Calculated properties

A hydrogen substitutional on oxygen in indium gallium zinc oxide (ZnInGaO$_{4}$) (R3m) (ordered model, (1 Ga + 3 Zn)-coordinated O site, charge +1) was studied in PBEsol (partly with r2SCAN force constants) + T-matrix (remark: not checked against measurements; the defect's scattering is probably a little low; a charged defect's resonance can depend on the cell's size; the real, disordered material conducts heat much less well), where its minimum resonant phonon-scattering frequency, sharp or broad, from the phase shifts δ(ω) equals 2.5 THz. Within r2SCAN+rVV10, the etch step (*O)2SiF2 + HF(g) + NH3(g) → (*O)SiF3 + *OH + NH3(g) (HF breaking the Si-O back bond, with NH3 as the proton's relay) on hydroxylated (0001) surface of α-quartz SiO$_{2}$ with 9.7 geminal silanol groups nm⁻² (1.44 nm² cell) (remark: the saddle covers only a later part of the step) is found to have a Bader charge of the reacting O at the TS of -1.55 e, a Bader charge of the reacting Si at the TS of 3.38 e, a Bader charge of the reacting F at the TS of -0.87 e and a Bader charge of the reacting N at the TS of -1.10 e. A gallium-on-antimony antisite defect in zincblende gallium antimonide (net spin 0 μB at charge 0 and 1 μB at charge -1) was studied in HSE06 (remark: the spin is unsure; depends on the cell's size; such values missed their lab check), where its emission FWHM at 0 K for electron capture in charge state 0 equals 0.05 eV and its PL band width W(0 K) for hole capture by the -1 state equals 0.05 eV. Within r2SCAN+rVV10//rev-vdW-DF2, the reaction CoCp2* → Co(cyclo[CCHCHCHCH])(Cp)* + H* on Co/Si-terminated CoSi(100) precovered with 1.9 (Cp) per nm² (1.56 nm² cell) (remark: the same calculation in rev-vdW-DF2 missed its lab check on clean surfaces' barriers; the energy of spin polarization is rev-vdW-DF2's; the slab's lower magnetic state isn't used) is found to have a reaction barrier measured from the adsorbed reactant of 0.10 eV. Within r2SCAN+rVV10, the etch step *Ga + *OH + HF(g) + H2O(g) → *Ga-F + H2O(g) + H2O(g) (HF turning OH into H2O, with H2O as the proton's relay) on hydroxylated β-Ga2O3(010), with 5.8 terminal OH and 5.8 bridging OH per nm² (1.37 nm² cell) is found to have a change in supercell dipole along the outward surface normal, from the pre-reaction surface to the post-reaction surface free of gaseous products of -0.24 e Å. Within r2SCAN-D4//rev-vdW-DF2, solid Fe(C14H14O2) (C14H14O2 has SMILES c1cc2[c-](c1)COCc1ccc[c-]1COC2) (molecular crystal, space group P21/c, 8 formula units per primitive cell) (remark: the same calculation in rev-vdW-DF2 missed its lab check on differences between like compounds) is found to have an energy of sublimation in the static-lattice approximation of 100.6 kJ/mol, a subl. enthalpy (298 K, ΔE$_{static}$ − 2RT approximation) of 95.6 kJ/mol and a D4 term of the sublimation energy excluding zero-point and thermal effects of 62.4 kJ/mol. the P21/c monoclinic phase of HfO$_{2}$ with Si dopants on 3.12% of cation sites and Ce co-dopants on 3.12% (stress-free, one quasi-random Hf30SiCeO64 cell) was studied in r2SCAN+rVV10, where its effective coordination number of Si equals 4.9, its mean bond length around Si equals 1.788 Å, its effective coordination number of Hf equals 6.6, its mean bond length around Hf equals 2.121 Å, its effective coordination number of Ce equals 6.5 and its mean bond length around Ce equals 2.238 Å. Within r²SCAN, diffusion of the As$_{\mathrm{P}}$-Va$_{\mathrm{P}}$ complex in zincblende indium phosphide (path: the lowest for long-range travel, charge -1) (remark: a rival form or path lies close; this method missed its lab check) is found to have a migration barrier at a hydrostatic volumetric strain of +1.5% of 2.111 eV, a lowest migration barrier over all orientations under +2% biaxial strain in the (001) plane of 2.026 eV, an activation energy for migration in the most favorable orientation, uniaxially stressed along [110] to -1% strain of 2.142 eV and an activation energy for migration in the most favorable orientation, uniaxially stressed along [110] to +1% strain of 2.102 eV. Within transition-state theory on HSE06-D3(BJ)//r2SCAN+rVV10, the reaction GeH3Cl(g) → GeH3* + Cl* (dissociative adsorption) at two bonded surface atoms (bare Ge and bare Ge) on H/Ge(110) surface, H-covered everywhere but the reaction site (1.36 nm² cell) (remark: r2SCAN+rVV10 missed its lab check on barriers) is found to have a log10(rate/s⁻¹) per free site from the gas at 1 Torr, 300 °C of 2.5, a log10(rate/s⁻¹) per free site from the gas at 1 Torr, 400 °C of 2.4, a log10(rate/s⁻¹) per free site from the gas at 1 Torr, 500 °C of 2.3, a log10 k (s⁻¹) for barrier crossing from the adsorbed state, 300 °C of 8.7, a log10 k (s⁻¹) for barrier crossing from the adsorbed state, 400 °C of 9.2 and a log10 k (s⁻¹) for barrier crossing from the adsorbed state, 500 °C of 9.5. Within r2SCAN+rVV10//rev-vdW-DF2, SiH(CH$_{3}$)$_{3}$(a) → Si(CH$_{3}$)$_{3}$(a) + H(a) on the Mo(110) surface with a preadsorbed bromine density of 5.3 atoms/nm² (1.12 nm² cell) (remark: the same calculation in rev-vdW-DF2 missed its lab check on clean surfaces' barriers; the layer rearranges into a higher form than its reference, and a lower one may exist; any barrier to entering the layer is left out) is found to have an E$_{TS}$ relative to the gas-phase reactant of -0.44 eV. Within r2SCAN + one-dimensional multiphonon theory with HSE06 coupling, the complex formed by a silicon substitutional on hafnium and a carbon substitutional on oxygen in monoclinic hafnium oxide (on the O site with 4 Hf neighbours at a mean 2.20 Å, net spin 1 μB at charge +1 and 0 μB at charge 0) (remark: it has rearranged away from the named sites; one charge is never the lowest (negative U); the host also self-traps holes; such values missed their lab check badly, and real capture can be far faster) is found to have a direct MPE hole capture cross section at 300 K (initial charge 0) of 1.6e-21 cm². Within PBEsol, the band of the N-H stretch of hydrogen-bonded NH2 bonded to Hf and Si (the lower in wavenumber of 2 such; one mode per cell) at the reacting site before the step N-HfCl2(NH2)* + NH3 → N-HfCl(NH2)2* + HCl (earlier: HfCl4 binds at N-H and loses Cl as HCl, then NH3 replaces the grafted group's Cl with NH2, releasing HCl) on β-Si$_{3}$N$_{4}$(0001) functionalized with NH$_{2}$ at 6.0/nm² and NH at 6.0/nm² (1.5 nm² cell) (remark: not checked against measurements; rough, from few k-points) is found to have an infrared band strength per cell, summed over the two in-plane axes of 560 km/mol. The band of the symmetric Si-O stretch of O bonded to two Si (mixed with the symmetric Si-C stretch of CH3 bonded to Si; one mode per cell) at the reacting site after the step O-H* + SiMe3(NMe2) → O-SiMe3* + HNMe2 on Si(100)-2×1 saturated with one OH and one H per dimer (OH groups aligned on one side of the row) (1.2 nm² cell) was studied in r2SCAN+rVV10 (remark: the product may have lower forms), where its harmonic normal-mode frequency equals 555 cm⁻¹ and its harmonic vibrational frequency upon H-to-D isotopic substitution equals 518 cm⁻¹. Within r2SCAN on r2SCAN+rVV10 geometries, a Ti atom (in C7H13N2Ti; bonded to 2 N and 5 C, and to N of the surface) of the adsorbed product of the step N-Ti(C5H5)(NMe2)2* + NH3 → N-Ti(C5H5)(NH2)(NMe2)* + HNMe2 (earlier: TiCp(NMe2)3 binds at N-H and loses NMe2 as HNMe2) on (111) face of TiN with NH filling all positions of the missing next nitrogen layer (coverage 1.08 per nm²) (remark: an idealized termination; the product may have lower forms) is found to have a ground-state Bader charge of Ti of 1.99 e, a final-state partial charge on Ti from Bader analysis, including the charge of the core hole of 1.64 e and an increase in the adsorbate's Bader electron population with the core hole (an overestimate of the charge transfer) of 1.12. C on Al's site next to Y on Al's site in α-Al2O3 (R-3c) (charge +2, spin 1/2, about C1 symmetry, nucleus: Y with 6 O at 2.02 to 2.38 Å, part of the defect, 4.23 Å from the atom with the most spin) was studied in PBEsol on HSE06 geometries (remark: the isotropic part lacks core polarization), where its ⁸⁹Y isotropic hyperfine coupling constant equals -8.15 MHz and its Y-89 axial HFCC b (A∥ = a$_{iso}$ + 2b) equals -2.46 MHz. the ligand redistribution HfI$_{4}$(g) + In(CH$_{3}$)$_{3}$(g) → Hf(CH$_{3}$)I$_{3}$(g) + In(CH$_{3}$)$_{2}$I(g) was studied in ωB97X-D3(BJ), where its ΔS$_{rxn}$ at 298 K and 1 bar equals 14.7 J/(mol K) and its zero-point energy difference (products minus reactants) equals -0.3 kJ/mol. A tungsten substitutional on lanthanum in cubic lanthanum oxide (Ia$\bar{3}$) (on the 24d site with 6 O neighbours at a mean 2.45 Å) was studied in G₀W₀@r2SCAN + r2SCAN relaxation energies (remark: spin-orbit coupling matters here, and is left out; less sure for a partly filled d or f shell; r2SCAN misplaces the host's 4f levels; the host's gap may be too narrow; not converged with the cell's size; not checked against measurements), where its (3+/2+) CTL above the VBM equals 3.39 eV, its (2+/+) CTL above the VBM equals 3.73 eV and its (+/0) CTL above the VBM equals 4.19 eV. Within PBEsol, randomly distributed substitutional Zr on Al sites in copper dialuminide (CuAl$_{2}$) (I4/mcm) (6.2 per 100 lattice sites, or 9% of the Al sites) (remark: many defects may have changed form on relaxing; not fully relaxed) is found to have a density of states at the Fermi level of 0.35 states/(eV atom). the reaction NiCp2* → Ni(Cp)* + (Cp)* on Ni/Si-terminated NiSi(111) precovered with 2.6 N(CH3)2 per nm² (1.54 nm² cell) was studied in harmonic transition-state theory on optB88-vdW//rev-vdW-DF2 (remark: the same calculation in rev-vdW-DF2 missed its lab check on clean surfaces' barriers; any barrier to entering the layer is left out; only an estimate, as no saddle converged; may be too fast, as any rise to the separated fragments isn't counted), where its log₁₀ of the reaction probability per gas-surface collision at 300 °C, without blocking by the layer equals -6.2. a regular As-As bond with added NH near the interface of Al2O3 on As-terminated In0.5Ga0.5As(001) (1.2 Å into the In0.5Ga0.5As from interface 1, the upper As-terminated (001) face of In0.5Ga0.5As against Al2O3) was studied in TASK (remark: one site in one model; shallow levels aren't counted; a lower structure may be missing; includes a wider rearrangement of the stack), where its charge state stable throughout the band gap of In$_{0.5}$Ga$_{0.5}$As equals 0.00 e. an O vacancy with added OH near the Si$_{4}$O$_{5}$N$_{2}$/Si(001) interface (0.3 Å into the amorphous Si4O5N2 from interface 1) was studied in HSE06 (remark: one site in one model; its depth differs with its charge; this method missed its lab check), where its isotropic 29Si hyperfine splitting constant of the atom bearing the most spin density, in the 0 charge state equals -287.0 MHz. the gas-phase protonolysis MoOF$_{4}$ + CH$_{3}$CH(CH$_{3}$)OH → MoO(CH$_{3}$CH(CH$_{3}$)O)F$_{3}$ + HF was studied in CCSD(T)//ωB97X-D3(BJ) (remark: the same calculation in ωB97M-V missed its lab check on transition metals' reaction enthalpies), where its 298 K reaction enthalpy equals -23.8 kJ/mol. RhCl(CO)$_{2}$(a) → Rh(CO)$_{2}$(a) + Cl(a) on the Rh(111) surface with a preadsorbed zinc density of 15.9 atoms/nm² (1.01 nm² cell) was studied in RPBE//rev-vdW-DF2 (remark: it may split as it lands), where its reaction barrier measured from the adsorbed reactant equals 0.03 eV. Within ωB97M-V//ωB97X-D3(BJ), electron-impact ion-pair formation from gas-phase Sc(C(CH3)3)Cl$_{2}$, e⁻ + Sc(C(CH3)3)Cl$_{2}$ → ScCl$_{2}$⁻ + (CH3)3C⁺ + e⁻ (remark: not checked against measurements; unsure, as CCSD(T) disagrees) is found to have a 0 K thermochemical limit for the reaction of 7.62 eV. A Zn atom (bonded to 4 O; 2.99 Å from the defect) at an O vacancy holding two H (charge +2; as one H on metal and a hydroxyl; the missing O was bonded to 2 In and 2 Zn; nearest metals In at 2.1 Å, Zn at 2.1 Å, Zn at 2.4 Å, In at 2.8 Å and Zn at 3.0 Å) in amorphous In-Zn oxide (In:Zn = 1:2) was studied in r²SCAN (remark: such values missed their lab check; a learned potential made the glass), where its ⁶⁷Zn quadrupole coupling constant (C_Q) equals 30.5 MHz and its quadrupolar asymmetry parameter η$_{Q}$ equals 0.76. Within ωB97M-V//r2SCAN+rVV10, the reaction Ga(C2H5)3(g) → Ga(C2H5)2* + C2H5* (dissociative adsorption; Ga(C2H5)2 goes to the As atom and C2H5 to the In atom) at two bonded surface atoms (bare In and bare As) on clean InAs(110) (1.57 nm² cell) (remark: r2SCAN+rVV10 missed its lab check on barriers; a higher saddle may lie on the way; a lower path may exist) is found to have a transition-state energy relative to the adsorbed state of 0.48 eV, an energy of the transition state above the separated reactants of -0.88 eV, an energy barrier of the reverse step of 0.60 eV and an overall barrier height, largest energy difference between any state and a later, higher one of 0.48 eV. Within HISS, a complex of one sulfur vacancy and 2 hydrogen atoms near the interface of amorphous HfO$_{2}$ on single-layer WS$_{2}$ (1.5 Å into the monolayer WS2 from interface 1) (remark: one site in one model; its depth differs with its charge; not checked against measurements) is found to have a −ΔE for the capture of 2 free H atoms, with q = 0 before and after capture of 5.79 eV and a binding energy (positive if bound) relative to 2 free H atoms (Fermi level at the CBM of monolayer WS2) of 5.11 eV. Within ωB97X-D3(BJ), gaseous In(CH3)2(NH2) is found to have a dipole moment μ of 0.37 D. Within RPBE on r2SCAN geometries, vacancy-mediated indium diffusion in hafnium carbide (HfC) (Fm$\bar{3}$m) (on C's site, paired with a vacancy of C) (remark: the same calculation in r2SCAN missed its lab check) is found to have an activation energy of diffusion at a fixed vacancy concentration of 3.31 eV. Within r2SCAN+rVV10 with HSE06 band edges, tungsten at an interstitial site in cristobalite-like germanium diselenide (I$\bar{4}$2d) (remark: a lower state may be missing; a further charge may be stable) is found to have a max. stable charge state q of 3 e. the reaction CHNH* → CH* + NH* on Si-terminated HfSi(210) (axes b < c < a) was studied in rev-vdW-DF2 (remark: not checked against measurements), where its reaction energy with each species adsorbed separately equals -1.01 eV. Within ωB97X-D3(BJ), the ligand redistribution MoCl$_{5}$(g) + Al(C$_{2}$H$_{5}$)$_{3}$(g) → Mo(C$_{2}$H$_{5}$)Cl$_{4}$(g) + Al(C$_{2}$H$_{5}$)$_{2}$Cl(g) is found to have a ΔS$_{rxn}$ at 298 K and 1 bar of -5.1 J/(mol K) and a zero-point energy difference (products minus reactants) of 4.7 kJ/mol.